## MoN (molybdenum nitride) (P6_3/mmc, hexagonal), neutral Mo monovacancy (V_Mo) (site 1 of 2), in-plane strain: -0.8% biaxial, plane: (0001), cell size: 32 atoms, μ_Mo at the Mo-rich limit
PBEsol results
formation energy: 1.44 eV

## ordered CdS0.5Se0.5(11-20) (P3m1, trigonal), 6.4 Å thin film
PBE results
mean distance to the nearest neighbour: 2.538 Å
distance between the film's outermost nuclei: 4.716 Å
shortest distance between two atoms: 2.472 Å

## NbGe2 (P6222)
PBEsol results
volume: 15.8 Å³ per atom

## LiFe6Ge4 (lithium iron germanide) (R-3m, rhombohedral), (10-11) slab, 8.4 Å thin film
r2SCAN results
remark: not the ground state; doubtful
work function: 3.72 eV